DFT results

At the r2SCAN+rVV10 level, a neutral Ge atom on Si's site in strained Si(001)-2x1:H (−3.0% in-plane, negative for compression) (lateral cell area of 2.22 nm²) (remark: this method missed its lab check) shows a surface-layer segregation energy, referenced to the ninth layer, negative if favourable of 0.08 eV, an E_seg, 9th → 2nd layer (negative if favorable) of -0.01 eV, an E(layer 3, between dimer rows) − E(layer 9) of -0.02 eV, a ΔE(9→3) under a dimer row, negative when favorable of 0.01 eV, a fourth-layer segregation energy between the dimer rows, referenced to the ninth layer, negative if favourable of -0.03 eV and an energy of the atom in the fourth layer under a dimer row relative to the ninth layer of 0.03 eV.